With scalar-relativistic r²SCAN, we obtain for an isolated pair of neutral Rb and Ru atoms (lowest electronic state found) a HOMO level at 2.2 Å separation of -2.86 eV, a HOMO level at 2.4 Å separation of -2.42 eV and a HOMO level at 2.6 Å separation of -3.22 eV.

Calculations on a free-standing (111) film of 5 cation layers cut from polar orthorhombic (Pca21) HfO2 (polar axis c, at -3% biaxial strain, with 1 × (OH⁻ added on the positive face and H⁺ added on the negative face) per 42 Å² cell) with one-shot HSE06 on r²SCAN+rVV10 orbitals and geometries (remark: this method missed its lab check; sensitive to the arrangement of H; the k-mesh can miss a band edge) yield a bulk-based ionization potential (IP) of the positive polar face of 7.51 eV and an IE from the bulk valence band edge (P⁻ face) of 7.47 eV.

Calculations on the aluminum–vacancy pair (Al_Ni–V_Ni) in fcc nickel (at the global minimum of its migration energy profile) with DFT-PBEsol (remark: a rival form or path lies close; the same calculation in RPBE missed its lab check) yield a lowest principal elastic dipole moment (positive sign: defect expands the lattice) of -3.5 eV, an intermediate principal elastic dipole component (sign convention: positive = expansive) of -2.5 eV and an elastic dipole tensor, max. principal value (> 0 for expansion) of -1.7 eV.

With DD-PBE0, we obtain for interstitial H in amorphous In-Ga-Zn oxide (In:Ga:Zn = 3:1:1) (168-atom sample no. 5) (remark: a learned potential made the glass; not checked against measurements) a (+1/-1) CTL below the CBM (minimum-energy site for each charge, hydridic H only at -1) of -0.65 eV and an energy separation EC − ET for the +1/-1 transition between the lowest-energy sites of the two charge states of -0.22 eV.

Calculations on the reaction MoOCl3* → MoCl3* + O* on Mo(321) with r²SCAN+rVV10//rev-vdW-DF2 (remark: the same calculation in rev-vdW-DF2 missed its lab check; it probably has a faster way to split; a reactant or product has no intact minimum; further bonds break past the saddle) yield an activation energy from the adsorbed reactant of 0.54 eV and a TS energy vs. gas-phase reactant of -6.42 eV.

With optB88-vdW//rev-vdW-DF2, we obtain for surface decomposition of CHNH* to HCN* + H* on the Si termination of Mo3Si(110) (remark: the same calculation in rev-vdW-DF2 missed its lab check) an activation energy from the adsorbed reactant of 1.38 eV.

With RPBE//r²SCAN+rVV10, we obtain for the etch step (*Si)2GeF2 + HF(g) → (*Si)GeF3 + *SiH (HF breaking the Ge-Si back bond; once the site has reacted with 1 F2; Ge in place of the reacting Si atom) on Si(100)-(2×1), with one F on each dimer atom (1.18 nm² cell) (remark: r2SCAN+rVV10 missed its lab check on barriers) an activation barrier relative to the adsorbed state of 1.67 eV, an ETS relative to the separated reactants of 1.75 eV, a reverse reaction barrier of 1.57 eV and a maximum energy climb along the reaction path, from any state to a later one of 1.75 eV.

Calculations on gaseous 1,3,5-C6H3F3 (name: 1,3,5-trifluorobenzene) with CCSD(T)//ωB97X-D3(BJ) (remark: not checked against measurements; the ion is at best metastable) yield an anion vertical detachment energy of 0.41 eV.